r²SCAN+rVV10 gives the ligand transfer F* + TiCl4 → Cl* + TiFCl3, which hands Cl to a top Al atom (originally bonded to 2 O and 2 F; already with 1 Cl in place of as many F) on fluorine-passivated α-Al2O3(0001) with 10.2 fluorine atoms per nm² (lateral cell area of 1.37 nm²) (remark: the starting surface has a lower form) a length of the newly formed Cl-Al bond in the product of 2.23 Å.